Q: What does LDA give for polar orthorhombic (Pca21) HfO2 with N on 1.56% of the anion sites and H on 1.56% of the anion sites (stress-free, Hf32O62NH cell, single domain, axis 1 the long one and 3 along the polarization as counted from fluorite) (remark: not checked against measurements)?
A: The elastic constant C$_{44}$ is 93 GPa, the elastic constant C$_{55}$ is 101 GPa and the elastic constant C$_{66}$ is 140 GPa.